Computed values

MACE-MPA-0 (machine-learned potential) predicts that the scandium bismuth oxide ScBiO4 (space group Cmmm) ((010) plane strained biaxially by +0.5%) has a strain energy Es of 0.735 meV/atom and a direction-averaged in-plane stress σip (positive for tension) of 1.729 GPa.

SOGGA predicts that LaLi3Al2 (space group P6/mmm) (+1% uniaxial strain along [11-20]) has a strain energy Es of -0.787 meV/atom and a σ_uniaxial (tensile > 0) of -1.151 GPa.

CHGNet 0.3.0 (machine-learned potential) predicts that Nb4Ir4Ga2BiSb (space group I-4) (+6.75% shear strain between [110] and [001]) has a strain energy Es of 4.395 meV/atom and a τ of 1.039 GPa.

MACE-MPA-0 (machine-learned potential) predicts that PdPtGe (space group P63mc) (+1.2% biaxial strain in the (0001) plane) has a strain energy Es of 2.466 meV/atom and a direction-averaged in-plane stress σip (positive for tension) of 2.035 GPa.

r2SCAN+SOC predicts that fergusonite LuNbO4 (space group C2/c) (-2% uniaxial strain along [010]) has a strain energy Es of 3.315 meV/atom and a σ_uniaxial (tensile > 0) of -4.556 GPa.

SG4 predicts that Mg6Si2NF (space group Fm-3m) ((111) plane strained biaxially by -1.6%) has a strain energy Es of 4.125 meV/atom and a direction-averaged in-plane stress σip (positive for tension) of -2.654 GPa.

MACE-MPA-0 (machine-learned potential) predicts that intermetallic MnFeNi6 (space group P4/mmm) (under +3.6% shear between [110] and [001]) has a strain energy Es of 5.958 meV/atom and a τ of 4.694 GPa.

r²SCAN predicts that the indium gold bismuth antimonide In2Au4BiSb (space group Amm2) (-1.6% [010] uniaxial strain) (remark: doubtful) has a strain energy Es of 0.611 meV/atom.

PET-MAD-S 1.6 (machine-learned potential) gives zincblende MgTe ((110) plane strained biaxially by -0.5%) a strain energy Es of 0.270 meV/atom and a direction-averaged in-plane stress σip (positive for tension) of -0.274 GPa.

SevenNet-l3i5 (machine-learned potential) predicts that YAlO2S (space group P4mm) (-2.4% biaxial strain in the (001) plane) has a strain energy Es of 16.05 meV/atom and a direction-averaged in-plane stress σip (positive for tension) of -7.516 GPa.

PET-OMAD-S (machine-learned potential) predicts that the magnesium copper oxide MgCu2O3 (space group Pmmn) (+1% [100] uniaxial strain) has a strain energy Es of 0.725 meV/atom and a σ_uniaxial (tensile > 0) of 2.349 GPa.

r²SCAN gives Pb5Mg2Se2Te5 (space group R3m) (+1.5% equibiaxial strain in (0001), other strain components zero) a strain energy Es of 4.307 meV/atom and a direction-averaged in-plane stress σip (positive for tension) of 1.474 GPa.

HSE06 predicts that the cesium sodium zinc fluoride Cs2NaZnF6 (space group Fm-3m) ((111) plane strained biaxially by -0.5%) has a strain energy Es of 0.180 meV/atom and a direction-averaged in-plane stress σip (positive for tension) of -0.361 GPa.

PET-OMat-S (machine-learned potential) predicts that intermetallic Hf4Al3 (space group P6/mmm) ((0001) plane strained biaxially by +1.5%) has a strain energy Es of 4.708 meV/atom and a direction-averaged in-plane stress σip (positive for tension) of 2.760 GPa.

GAM predicts that In3B2As5 (space group Imm2) (+3% biaxial strain in the (100) plane, other dimensions held) has a strain energy Es of 18.71 meV/atom and a direction-averaged in-plane stress σip (positive for tension) of 4.176 GPa.

r2SCAN+D3(BJ) gives N2O (space group Pnma) (under +3.38% shear between [001] and [100]) a strain energy Es of -0.191 meV/atom and a τ of 0.136 GPa.

r2SCAN+D3(BJ) gives C2H12F6N6Ti (space group C2/m) ((001) plane strained biaxially by +2.4%) a strain energy Es of 2.408 meV/atom and a direction-averaged in-plane stress σip (positive for tension) of 1.634 GPa.

CHGNet 0.3.0 (machine-learned potential) predicts that ordered PuAs0.75P0.25 (space group Pm-3m) ((001) plane strained biaxially by +0.5%) has a strain energy Es of 0.378 meV/atom and a direction-averaged in-plane stress σip (positive for tension) of 0.509 GPa.

MACE-MPA-0 (machine-learned potential) gives AgCuPS4 (space group I-4) ((001) plane strained biaxially by -1.5%) a strain energy Es of 0.629 meV/atom and a direction-averaged in-plane stress σip (positive for tension) of -0.304 GPa.

GFN1-xTB (tight binding) gives intermetallic Nb15V (space group Cmmm) (under +4.5% shear between [001] and [100]) a strain energy Es of 5.333 meV/atom and a τ of 2.274 GPa.

Stillinger-Weber (force field) gives tiemannite (HgSe) (under +1.2% shear between [110] and [001]) a strain energy Es of 0.288 meV/atom and a τ of 0.273 GPa.

PET-OMat-S (machine-learned potential) gives C40 VSi2 (space group P6222) (under uniaxial strain of +2% in the [0001] direction, other dimensions fixed) a strain energy Es of 6.210 meV/atom and a σ_uniaxial (tensile > 0) of 7.523 GPa.

r²SCAN predicts that the strontium platinum fluoride SrPtF6 (space group Fm-3m) ((001) plane strained biaxially by +3%) has a strain energy Es of 12.64 meV/atom and a direction-averaged in-plane stress σip (positive for tension) of 3.408 GPa.

PET-OMat-S (machine-learned potential) predicts that LaSm3N4 (space group Pm-3m) (-3.6% uniaxial strain along [110], other dimensions held) has a strain energy Es of 18.39 meV/atom and a σ_uniaxial (tensile > 0) of -10.03 GPa.

PET-MAD-S 1.6 (machine-learned potential) gives wurtzite AlAs (space group P63mc) (+1% [0001] uniaxial strain) a strain energy Es of 0.906 meV/atom and a σ_uniaxial (tensile > 0) of 1.306 GPa.

rSCAN gives SrSiO3 (space group Pm-3m) ((001) plane strained biaxially by -0.5%) a strain energy Es of 0.687 meV/atom and a direction-averaged in-plane stress σip (positive for tension) of -1.879 GPa.

EAM (force field) gives Ni2AgCu5 (space group C2/m) (-2% biaxial strain in the (010) plane) a strain energy Es of 5.032 meV/atom and a direction-averaged in-plane stress σip (positive for tension) of -3.108 GPa.

r2SCAN+rVV10 gives C16H4Cl4N4 (space group P-1) (+0.5% biaxial strain in the (001) plane) a strain energy Es of 0.018 meV/atom and a direction-averaged in-plane stress σip (positive for tension) of 0.061 GPa.

PBEsol predicts that Pb6S5Se (space group C2/m) (-1.6% [100] uniaxial strain) has a strain energy Es of 1.321 meV/atom and a σ_uniaxial (tensile > 0) of -0.922 GPa.

PBEsol predicts that the potassium ytterbium bromide KYbBr3 (space group Pm-3m) ((111) plane strained biaxially by -0.75%) (remark: 4f levels left out) has a strain energy Es of 0.402 meV/atom and a direction-averaged in-plane stress σip (positive for tension) of -0.234 GPa.

PBEsol predicts that the yttrium phosphide YP5 (space group P21/m) (+1% [100] uniaxial strain) has a strain energy Es of 0.486 meV/atom and a σ_uniaxial (tensile > 0) of 0.860 GPa.

PET-MAD-S 1.6 (machine-learned potential) predicts that VRh3 (space group Pm-3m) (-0.8% biaxial strain in the (001) plane) has a strain energy Es of 2.298 meV/atom and a direction-averaged in-plane stress σip (positive for tension) of -3.420 GPa.